Calculated properties

crystal & space group & case & theory & remark & surface energy [J/m2] \\
\hline
cubic Nb$_2$CuAl$_3$ intermetallic & P4$_3$32 & (311) surface plane & DFT (r2SCAN) & - & 2.3 \\
strontium hexaaluminate (Al$_{12}$O$_{19}$Sr) & - & (0001) surface plane & r2SCAN+rVV10 & may be polar & 2.0 \\
orthorhombic niobium copper germanide (NbCuGe) & Pnma & (210) surface plane & DFT (r2SCAN) & - & 1.7 \\
tetragonal uranium iridium silicide (UIr$_2$Si$_2$) & I4/mmm & (116) surface plane & DFT (r2SCAN) & - & 1.9 \\
beta1-Ni$_3$Si(111) surface & - & spin-restricted & DFT (r2SCAN) & - & 2.2 \\
kilchoanite (Ca$_3$O$_7$Si$_2$) & - & (112) surface plane & DFT (r2SCAN) & - & 1.2 \\
SrPd2Bi2 & P21/m & (010) surface & r2SCAN+rVV10 & - & 0.8 \\
cubic Mn$_3$Sn intermetallic & Fm$\bar{3}$m & (100) surface plane & DFT (r2SCAN) & - & 1.1 \\
monoclinic Al$_2$BeN$_4$Si(110) surface & Pc & - & DFT (r2SCAN) & may be polar & 2.4 \\
monoclinic B$_2$Cu$_2$SeTe$_3$(210) surface & C2 & - & DFT (r2SCAN) & - & 0.4 \\
MnCoP & Pnma & (112) surface & DFT (r2SCAN) & - & 1.7 \\
monoclinic indium niobium oxide (InNb$_3$O$_9$) & P2$_1$ & (001) surface plane & DFT (r2SCAN) & - & 1.0 \\
HgSiN2 & Pna21 & (110) surface & DFT (r2SCAN) & - & 1.2 \\
rhombohedral niobium aluminum carbide (Nb$_5$Al$_2$C$_3$) & R$\bar{3}$m & (01$\bar{1}$5) surface plane & r2SCAN+rVV10 & - & 2.6 \\
orthorhombic scandium iridium germanide (ScIrGe) & Pnma & (112) surface plane & DFT (r2SCAN) & - & 1.7 \\
gamma AlTi(001) surface & - & - & DFT (r2SCAN) & - & 2.3 \\